At the GGA-PBEsol level, AgZn₂BO₄ in I222, no. 23 shows a cell volume per atom of 10.4 A^3/atom. At the HSE level, neutral Pb on the Ca site in a sheet of Ca₂PbBr₆ (27-atom cell) shows an ionisation energy of 7.67 eV. At the MACE-MPA-0 (machine-learned potential) level, WFePt₂ in P4/mmm, no. 123 shows a cell volume per atom of 14.8 A^3/atom. At the GGA-PBEsol level, the (010) ZrInSb₂ surface in Amm2, no. 38 (7.9 Å film) shows a D(E) averaged from about 0.2 eV below to about 0.2 eV above E_F of 0.395 states/eV per atom. According to HSE, neutral interstitial Te in MgZn₇Se₂Te₆ in P1, no. 1 (32-atom cell) has a largest host-atom relaxation distance of 1.421 Å. At the r2SCAN+SOC level, the (100) LuAgTe₂ surface in P4̄2₁m, no. 113 (3.4 Å film) shows a theoretical band-gap energy of 1.04 eV. At the GGA-PBEsol level, the (110) surface of Y2ZnIn in P4/mmm (5.1 Å film) shows a γ_surf of 1.16 J/m2. According to GGA-PBEsol, Pt₃Pb₇ in Im3̄m, no. 229 has a cell volume per atom of 24.8 A^3/atom. At the rev-vdW-DF2 level, the (110) Hf₄C₃N surface in P4/mmm, no. 123 (6.9 Å film) (remark: doubtful: it includes the strain energy of another functional's geometry) shows a γ_surf of 2.19 J/m2. According to HSE, a B-on-C substitution in KC in I4₁/acd, no. 142 (1 in 16) has an energy of substitution of 2.44 eV. According to GGA-PBEsol, the (001) Ti₂Ga surface in Cmcm, no. 63 (4.5 Å film) has a γ_surf of 1.99 J/m2. At the r2SCAN+SOC level, the (101) TaNb₄Mn₅ surface in P4/mmm, no. 123 (8.9 Å film) (remark: doubtful: it includes the strain energy of another functional's geometry) shows a γ_surf of 3.45 J/m2.